First-principles data

With DFT-r2SCAN, we obtain for orthorhombic Hf2O6Si (Imm2) a magnetic moment of 0.0 μB/atom. With DFT-r2SCAN, we obtain for tetragonal CuH3Na (I4/mcm) a magnetic moment of 0.0 μB/atom. With rev-vdW-DF2, we obtain for hexagonal NaNbO2 (P63/mmc) a magnetic moment of 0.0 μB/atom. With DFT-r2SCAN, we obtain for hexagonal HfS2Zr (P63/mmc) a magnetic moment of 0.0 μB/atom. With r2SCAN+rVV10, we obtain for orthorhombic As2Sr2Zn (Pmmn) a magnetic moment of 0.0 μB/atom. Calculations on InOOH-type HO2Sc with DFT-r2SCAN yield a magnetic moment of 0.0 μB/atom. With r2SCAN+rVV10, we obtain for monoclinic Bi3LaS6 (P21/c) a magnetic moment of 0.0 μB/atom. With DFT-r2SCAN, we obtain for cubic NbRhZn2 (Fm-3m) (remark: the magnetic order is undecided) a magnetic moment of 0.1 μB/atom. With r2SCAN+rVV10, we obtain for trigonal PtSeTe (P3m1) a magnetic moment of 0.0 μB/atom. With DFT-r2SCAN, we obtain for hexagonal DySnZn (P63/mmc) (remark: 4f moments left out) a magnetic moment of 0.0 μB/atom. With DFT-r2SCAN, we obtain for tetragonal Al3Dy2La10Sn (P4/mmm) (remark: 4f moments left out) a magnetic moment of 0.0 μB/atom. Calculations on rhombohedral AlGa3Pt4 (R3) with DFT-r2SCAN yield a magnetic moment of 0.0 μB/atom. With DFT-r2SCAN, we obtain for trigonal Cu2Li3P2 (P3m1) a magnetic moment of 0.0 μB/atom. Calculations on BiSb2Te (P-3m1) with DFT-r2SCAN yield a magnetic moment of 0.0 μB/atom. With DFT-r2SCAN, we obtain for cubic AsPd (Pm-3m) a magnetic moment of 0.0 μB/atom. With DFT-r2SCAN, we obtain for L21 Co2SiV a magnetic moment of 0.8 μB/atom. Calculations on CsHg4P3 (Amm2) with DFT-r2SCAN yield a magnetic moment of 0.0 μB/atom. Calculations on tetragonal Cd4MgNa3Pd2 (P4/mbm) with DFT-r2SCAN yield a magnetic moment of 0.0 μB/atom. Calculations on trigonal CCaF4Zr2 (P-3m1) with r2SCAN+rVV10 yield a magnetic moment of 0.0 μB/atom. With DFT-r2SCAN, we obtain for Th2BiSb (P4/mmm) a magnetic moment of 0.0 μB/atom. Calculations on layered perovskite Nb2O7Sr2 (Cmc21) with DFT (LDA) yield a magnetic moment of 0.0 μB/atom. Calculations on tetragonal CuO9W3 (P4/mmm) with DFT-r2SCAN (remark: the magnetic order is undecided) yield a magnetic moment of 0.0 μB/atom. With DFT-HSE06, we obtain for monoclinic ClF6H2K (C2/m) a magnetic moment of 0.0 μB/atom. Calculations on orthorhombic As3In2Na3 (Pmmn) with DFT-r2SCAN yield a magnetic moment of 0.0 μB/atom.